First-principles data

Q: What does DFT-PBEsol give for Zr2FeN (P63/mmc)?
A: The B0 is 171 GPa.

Task: estimate the EAM (force field) result for Ti₃Mo₄ (I4/mmm) (+0.8% biaxial strain in the (001) plane).
Answer: average volume per atom 16.4 Å³/atom

Q: What does HSE06@PBE give for Ga₅AlP₂As₄ (Pmm2) (+3.6% shear strain between [010] and [001])?
A: The theoretical VBM–CBM gap is 1.67 eV.

Q: What does PET-OMat-S (machine-learned potential) give for Hf₃CN₂ (C2/m) (C2/m order with 50% unlike pairs)?
A: The average volume per atom is 12.0 Å³/atom.